Computed values

Sn5Ge5Si2 (Cm) | DFT-PBEsol | formation energy 0.1 eV atom⁻¹
monoclinic MgCd2Zn3O6 (Cm), under biaxial strain of +1.2% in the (100) plane | DFT (LDA) | conduction-band effective mass 0.11 m_0